DFT results

When amorphous indium gallium oxide with an atomic In:Ga ratio of 1:5 (non-defective) is calculated with HSE06 ΔSCF on r2SCAN geometries (remark: such values missed their lab check; a learned potential made the glass), the change in the mean binding-energy difference O 1s less Ga 2p (relative to crystalline β-Ga2O3, mean over 8 quenched samples) is -0.15 eV, the change in the mean binding-energy difference O 1s less Ga 2p (relative to crystalline β-Ga2O3, lowest of 8 quenched samples) is -0.19 eV, the change in the mean binding-energy difference O 1s less Ga 2p (relative to crystalline β-Ga2O3, highest of 8 quenched samples) is -0.11 eV, the scatter (1σ) of the change in the mean binding-energy difference O 1s less Ga 2p (over 8 quenched samples) is 0.03 eV, the change in the mean binding-energy difference O 1s less In 3d (relative to crystalline In2O3, mean over 8 quenched samples) is 0.26 eV and the change in the mean binding-energy difference O 1s less In 3d (relative to crystalline In2O3, lowest of 8 quenched samples) is 0.09 eV.
We ran HSE06 ΔSCF on r2SCAN geometries on a-Ga<sub>2</sub>O<sub>3</sub> (non-defective) (remark: such values missed their lab check; a learned potential made the glass) and found that its change in the mean binding-energy difference O 1s less Ga 2p (relative to crystalline β-Ga2O3, mean over 8 quenched samples) is -0.09 eV, its change in the mean binding-energy difference O 1s less Ga 2p (relative to crystalline β-Ga2O3, lowest of 8 quenched samples) is -0.12 eV, its change in the mean binding-energy difference O 1s less Ga 2p (relative to crystalline β-Ga2O3, highest of 8 quenched samples) is -0.03 eV and its scatter (1σ) of the change in the mean binding-energy difference O 1s less Ga 2p (over 8 quenched samples) is 0.03 eV.